Computed values

Ag2TlIF2 (P21/m) / DFT (r2SCAN) / V/N: 22 Å³/atom